- monoclinic zirconium oxide (P21/c), Tc-on-Zr substitution (Tc_Zr), charge 0, spin 3/2, about C1 symmetry, nucleus: Tc with 6 O at 1.94 to 2.16 Å, part of the defect and with the most spin: hybrid DFT (HSE06) (remark: transition-metal guests' couplings missed their lab check; the orbital term is left out, and may be large) ⁹⁹Tc principal hyperfine coupling constant of smallest magnitude -325 MHz, ⁹⁹Tc principal hyperfine coupling constant of intermediate magnitude -343 MHz, ⁹⁹Tc HFC tensor principal component (largest in magnitude) -354 MHz, core spin-polarization term in the contact hyperfine coupling of technetium-99 -80.2 MHz